{"formula": "orthorhombic AgNbRb₂Te₄", "sg": "Fddd", "case": "neutral silver vacancy", "xc": "r2SCAN+rVV10", "M_tot(with vacancy) − M_tot(pristine) [Bohr magnetons]": 0.00}
{"formula": "tetragonal Al₅Mn₃(116) surface", "sg": "I4/mmm", "xc": "DFT-r2SCAN", "work function [eV]": 4.44}
{"formula": "L21 NbNi₂Sn(331) surface", "case": "non-spin-polarized", "xc": "DFT (LDA)", "surface energy per unit area [J m⁻²]": 1.69}
{"formula": "brookite TiO2", "sg": "Pbca", "experiment": "band gap = 3.2 eV (brookite)", "xc": "GW (G₀W₀@r2SCAN)", "computed E_g [eV]": 3.91}